DFT results

r²SCAN ΔSCF on r²SCAN+rVV10 geometries gives a surface W atom (bonded to 10 W, and to Cl of the adsorbate; level with the adsorbate-free surface's top heavy atom; one of 6 alike) beside the adsorbed product of the step TiCl2* → TiCl* + Cl* (earlier: TiCl4 dissociates at its bond to Cl, then the fragment gives Cl to the face) on bare W(110) (coverage 0.88 per nm²) (remark: its lab check passed, but had no case like this; the product may have lower forms) a W 4f7/2 binding energy (referenced to the Fermi level, calibrated to one measured line) of 31.26 eV, an EB(W 4f7/2) − EB(substrate W 4f7/2) of -0.13 eV, a W 4f7/2 CLS in the initial-state approximation, relative to the substrate peak of 0.00 eV and a final-state term of ΔEB(W 4f7/2) relative to the substrate peak of -0.13 eV.